Computed values

[PET-OMat-S (machine-learned potential)] BiInSe2 in R-3m, (10-10) surface plane, thickness t = 11.0 Å: surface formation energy = 0.32 J m⁻²
[DFT-LDA] PtRuP in F-43m, (110) surface plane, thickness t = 3.9 Å (remark: doubtful: it includes the strain energy of another functional's geometry): surface formation energy = 2.24 J m⁻²
[EAM (force field)] Pt4Ni5 in I4/mmm, (100) surface, 7.8 Å film: surface formation energy = 2.54 J m⁻²
[HISS] Ni2AgCuIn8 in P422, (110) surface, 13.9 Å film (remark: doubtful: it includes the strain energy of another functional's geometry): surface formation energy = 0.67 J m⁻²
[MACE-MPA-0 (machine-learned potential)] SnCdCl6 in R-3, (10-10) surface plane, thickness t = 9.0 Å: surface formation energy = 0.04 J m⁻²
[MEAM (force field)] Ni3Co8Fe in P-31m, (10-10) surface plane, thickness t = 11.1 Å: surface formation energy = 2.11 J m⁻²
[MACE-MPA-0 (machine-learned potential)] Co3Ti2Si in P63/mmc, (10-10) surface plane, thickness t = 8.3 Å: surface formation energy = 2.55 J m⁻²
[r2SCAN meta-GGA] CsC2N5 in C2/c, (001) surface plane, thickness t = 6.0 Å: surface formation energy = 0.08 J m⁻²
[HSE06 hybrid DFT] Li4CuNBr2 in Immm, (100) surface, 7.3 Å film (remark: doubtful: it includes the strain energy of another functional's geometry): surface formation energy = 0.69 J m⁻²
[HSE06 hybrid DFT] Mo2Y2Ge2C in C2/m, (100) surface plane, thickness t = 9.2 Å (remark: doubtful: it includes the strain energy of another functional's geometry): surface formation energy = 2.43 J m⁻²
[GGA-PBEsol] rock salt yttrium monoantimonide, (001) surface plane, thickness t = 9.2 Å: surface formation energy = 0.65 J m⁻²
[r2SCAN meta-GGA] GaRh2BaAs in I4mm, (100) surface plane, thickness t = 8.4 Å: surface formation energy = 1.10 J m⁻²
[DFT-LDA] ZrSc2YSb2 in I4mm, (100) surface plane, thickness t = 4.2 Å (remark: doubtful: it includes the strain energy of another functional's geometry): surface formation energy = 1.44 J m⁻²
[SCAN+rVV10] Al2In3N4As in R3m, (11-20) surface plane, thickness t = 7.0 Å (remark: doubtful: it includes the strain energy of another functional's geometry): surface formation energy = 1.10 J m⁻²
[HISS] SnIn3 in Pm-3m, (111) surface plane, thickness t = 5.4 Å (remark: doubtful: it includes the strain energy of another functional's geometry): surface formation energy = 0.37 J m⁻²
[HISS] Mo2WNb in Immm, (010) surface plane, thickness t = 9.0 Å (remark: doubtful: it includes the strain energy of another functional's geometry): surface formation energy = 3.37 J m⁻²